DFT results

Q: What does DD-PBE0 on HSE06 geometries give for the titanium–fluorine complex (Ti_Hf–F_O) in ferroelectric orthorhombic HfO2 (charge -1, spin 1, on the O site with 3 Hf at a mean 2.10 Å, about C1 symmetry, nucleus: O with 3 Hf at 2.10 to 2.16 Å and 1 Ti at 2.16 Å, 2.16 Å from the atom with the most spin) (remark: the electron may be partly the host's own)?
A: The isotropic hyperfine interaction with the oxygen-17 nucleus is 2.27 MHz, the A_dip(¹⁷O) (A∥ = A_iso + 2A_dip) is 0.56 MHz, the e²qQ/h for ¹⁷O is -1.40 MHz and the spin-up minus spin-down electron count in the atom's Voronoi cell is 0.033 electrons.

Task: estimate the PBEsol on HSE06 geometries result for the vacancy–lanthanum complex (V_O–La_Al) in alpha-Al2O3 (#167) (charge -1, spin 1/2, about C1 symmetry, nucleus: O with 4 Al at 1.85 to 1.97 Å, 3.62 Å from the atom with the most spin).
Answer: isotropic hyperfine interaction with the oxygen-17 nucleus -49.4 MHz, A_dip(¹⁷O) (A∥ = A_iso + 2A_dip) -3.56 MHz, e²qQ/h for ¹⁷O 1.86 MHz and spin-up minus spin-down electron count in the atom's Voronoi cell 0.036 electrons

Task: estimate the PBEsol on HSE06 geometries result for the titanium–calcium complex (Ti_Ga–Ca_Ga) in monoclinic Ga2O3 (charge +1, spin 1/2, on the Ga site with 6 O at a mean 2.00 Å and the Ga site with 6 O at a mean 2.00 Å, about C1 symmetry, nucleus: O with 2 Ga at 1.91 to 2.07 Å and 1 Ca at 2.30 Å, with the most spin).
Answer: isotropic hyperfine interaction with the oxygen-17 nucleus -24.4 MHz, A_dip(¹⁷O) (A∥ = A_iso + 2A_dip) -75.9 MHz, e²qQ/h for ¹⁷O -6.95 MHz and spin-up minus spin-down electron count in the atom's Voronoi cell 0.519 electrons

Q: What does DD-PBE0 on HSE06 geometries give for the niobium–carbon complex (Nb_Zr–C_O) in monoclinic ZrO2 (#14) (charge -2, spin 1/2, on the O site with 4 Zr at a mean 2.21 Å, about C1 symmetry, nucleus: O with 3 Zr at 2.14 to 2.25 Å and 1 Nb at 2.20 Å, 2.2 Å from the atom with the most spin)?
A: The isotropic hyperfine interaction with the oxygen-17 nucleus is -2.02 MHz, the A_dip(¹⁷O) (A∥ = A_iso + 2A_dip) is -4.05 MHz, the e²qQ/h for ¹⁷O is -1.02 MHz and the spin-up minus spin-down electron count in the atom's Voronoi cell is 0.035 electrons.

Q: What does PBEsol on HSE06 geometries give for the titanium–lanthanum complex (Ti_Hf–La_Zr) in ordered Hf0.5Zr0.5O2 (#7) (polar orthorhombic phase, Hf and Zr in alternate (001) planes, charge 0, spin 1/2, about C1 symmetry, nucleus: O with 1 Ti at 1.92 Å, 1 O at 2.13 Å, 1 Zr at 2.13 Å and 1 La at 2.39 Å, 2.13 Å from the atom with the most spin) (remark: a lower, rearranged state exists)?
A: The isotropic hyperfine interaction with the oxygen-17 nucleus is -36.6 MHz, the A_dip(¹⁷O) (A∥ = A_iso + 2A_dip) is -56.6 MHz, the e²qQ/h for ¹⁷O is -5.25 MHz and the spin-up minus spin-down electron count in the atom's Voronoi cell is 0.361 electrons.

Q: What does r2SCAN on HSE06 geometries give for vanadium replacing titanium in anatase TiO2 (charge +2, spin 1/2, about C1 symmetry, nucleus: O with 1 V at 1.91 Å and 2 Ti at 1.99 to 2.01 Å, 2.64 Å from the atom with the most spin) (remark: a lower, rearranged state exists; in a test radical the isotropic part was over 25% off the all-electron value)?
A: The isotropic hyperfine interaction with the oxygen-17 nucleus is -11.4 MHz and the A_dip(¹⁷O) (A∥ = A_iso + 2A_dip) is -8.37 MHz.

Task: estimate the DD-PBE0 on HSE06 geometries result for Tc on Ge's site in rutile GeO2 (P42/mnm) (charge -1, spin 1, about D2h symmetry, nucleus: O with 3 Ge at 1.87 to 1.92 Å, 3.94 Å from the atom with the most spin, mean of 8 alike).
Answer: isotropic hyperfine interaction with the oxygen-17 nucleus -1.30 MHz, A_dip(¹⁷O) (A∥ = A_iso + 2A_dip) -0.26 MHz, e²qQ/h for ¹⁷O 7.96 MHz and spin-up minus spin-down electron count in the atom's Voronoi cell 0.002 electrons